DFT results

Crystal & Symmetry & Case & Theory & Remark & Result \\
\hline
orthorhombic PbTi2O5 & No. 59 & - & DFT-PBEsol & - & lowest Γ-point phonon frequency excluding acoustic modes (imaginary reported as negative) 37.92 cm^-1; orientationally averaged electronic relative permittivity ε_r,∞ 5.244; orientation-averaged phonon thermal conductivity at room temperature 2.797 W/(m·K); average κ_L at room temperature (isotopically pure) 2.806 W/(m·K); long-wavelength refractive index n_∞ averaged over polarisation directions 2.290 \\
Li2AcBSe3S & Cm & - & DFT (r2SCAN) & - & calculated band gap E_g 1.86 eV \\
In2IBr & P-1 & - & HSE06+D3(BJ) & doubtful: it relaxed to a cell whose proportions differ from the given one's by over 8% & average electron effective mass 0.03 m_e \\
triclinic Na2CdZn3AlGaS8 & No. 1 & - & DFT-PBEsol & - & lowest Γ-point phonon frequency excluding acoustic modes (imaginary reported as negative) 53.44 cm^-1; orientationally averaged electronic relative permittivity ε_r,∞ 5.201; long-wavelength refractive index n_∞ averaged over polarisation directions 2.280 \\
rhombohedral indium(II) sulfide (InS) & No. 160 & -3.6% biaxial strain parallel to (0001) & r²SCAN+D3(BJ) & - & energy relative to the unstrained structure 23.81 meV per atom; direction-averaged in-plane stress σ_ip (positive for tension) -4.184 GPa \\
HgBe4SSe4 & R3m & - & DFT (LDA) & doubtful: it includes the strain energy of another functional's geometry & ΔH_f -0.66 eV/atom \\
monoclinic YNi3ZnAl & No. 10 & - & HSE12s+SOC & - & calculated band gap E_g 0.00 eV \\
thortveitite-type scandium digermanate & - & -1.5% biaxial strain parallel to (100) & DFT (r2SCAN) & - & volume per atom 12.3 Å^3/atom \\